Simulation summary

formula  space group  case  theory  calculated band gap [eV]  observed
dry ice (carbon dioxide)  -  -  DD-r2SCANH  12.20  -
Mg2Cu  Fddd  -  r2SCAN  0.00  band gap 0 eV (metallic, no gap)
KCuVF7  C2/c  -  r2SCAN+U  1.06  -
La<sub>2</sub>I<sub>5</sub>Br  Pm  -  HSE06  3.33  -
calcium manganese oxide Ca<sub>2</sub>Mn<sub>3</sub>O<sub>8</sub>  R-3m  -  r2SCAN  1.88  -
dimagnesium silicate  Fd-3m  -  GW (G0W0 from r2SCAN)  8.65  Mg2SiO4 (forsterite, Pnma): band gap 8.8 eV (298 K, approximate value)
radium lanthanum rhenium oxide Ra<sub>2</sub>LaReO<sub>6</sub>  Fm-3m  -  HSE06  1.21  -
LuAM (LuAM)  -  -  HSE06  5.74  -
Li6NBr3  P21/c  -  HSE06  3.48  -
manganese fluosilicate  R-3  -  r2SCAN  4.71  -
thallium silver mercury telluride TlAgHgTe<sub>2</sub>  Pnma  treated as non-magnetic  r2SCAN+rVV10  0.31  -
FeGeAs2  I-42d  -  r2SCAN  0.00  -
iron monoxide  P4/nmm  -  r2SCAN  0.00  -
calcium indium telluride Ca<sub>2</sub>In<sub>2</sub>Te<sub>3</sub>  R-3m  -  HSE06  0.75  -
Li4Fe3F12  P1  -  r2SCAN+U  1.02  -
Te<sub>2</sub>S  C2  -  HSE06  1.21  -
tantalum oxide nitride  Pmn2<sub>1</sub>  -  r2SCAN  1.39  TaON (P21/c): band gap 2.5 eV
barium lanthanum platinum silicide BaLa<sub>4</sub>PtSi<sub>4</sub>  Cmcm  -  r2SCAN  0.00  -
lithium manganese fluoride Li<sub>2</sub>Mn<sub>5</sub>F<sub>12</sub>  C2/m  -  PBE  2.16  -
thallium copper telluride TlCuTe  P6<sub>3</sub>/mmc  -  HSE06  0.00  -
calcium lutetium silicide CaLu<sub>4</sub>Si<sub>3</sub>  P-6c2  -  r2SCAN  0.00  -
NaLiSi<sub>2</sub>O<sub>5</sub>  C222<sub>1</sub>  -  r2SCAN  5.19  -
CsAs<sub>3</sub>O<sub>4</sub>Cl<sub>2</sub>  P1  -  r2SCANh  4.94  -
lithium iron chromium oxide Li<sub>3</sub>Fe<sub>2</sub>CrO<sub>6</sub>  C2/m  -  r2SCAN+U  1.67  -